Simulation summary

compound	symmetry	system	functional	remark	formation energy (EF = Eg/2) [eV]	ground-state defect charge for EF − EV = Eg/2 [e]
MgZnSe2	P-4m2	Ti on Mg's site, an ordered alloy, with the pure elements as reservoirs	rev-vdW-DF2 with HSE06 band edges	not checked against measurements	1.07	1